Simulation summary

DFT-HSE06 gives the mercury zinc selenide Hg$_3$ZnSe$_4$ in R3m (-1% (11$\bar{2}$0) biaxial strain) a computed electronic band gap of 0.20 eV.
DFT-PBEsol gives YbPdLi$_4$ intermetallic in F$\bar{4}$3m (remark: doubtful) a DOS within ~0.2 eV of E$_F$ of 0.829 states/eV per atom.
rev-vdW-DF2 predicts that the silver tantalum chloride AgTaCl$_6$ in R$\bar{3}$ (under 0.5 GPa) has a computed electronic band gap of 1.85 eV.
r2SCAN+D3(BJ) gives BaO4Br2 in Ccce (remark: without LO-TO splitting) a highest optical phonon frequency at Γ of 749 cm^-1.
DFT-r2SCAN gives the sodium lithium indium telluride NaLiIn$_2$Te$_4$ in I$\bar{4}$ ([001]–[100] shear strain: +4.5%) (remark: without LO-TO splitting) a highest optical phonon frequency at Γ of 267 cm^-1.
MACE-MPA-0 (machine-learned potential) predicts that Bi1 In4 Sb3 in P$\bar{4}$3m (+4.5% (001) biaxial strain) (remark: without LO-TO splitting) has a highest optical phonon frequency at Γ of 159 cm^-1.
r2SCAN+D3(BJ) predicts that As2 Ba1 Ca1 Mg2 P2 Sr2 in Cm has a static relative permittivity of 14.4.
DFT-PBEsol gives the calcium tin lead telluride Ca$_3$Sn$_2$PbTe$_6$ in C2/m (+1% (001) biaxial strain) a strain-induced change in total energy of 1.688 meV/atom and an avg. in-plane stress (+ = tension) of 0.841 GPa.